First-principles data

At the r2SCAN+rVV10 level, initially bare Cu(110), after adsorbing 16.7 N per nm² (0.72 nm² cell) (remark: a rebuilt layer, which a real surface needn't reach; from a provisional projection; the slab may be too thin) shows a back-bond strength as mean ICOHP before modification, Cu–Cu bonds that stay intact at surface Cu bonding to 2 added N of -0.84 eV and an average back-bond ICOHP to Cu after surface modification (unbroken bonds, surface Cu with 2 added N) of -0.47 eV.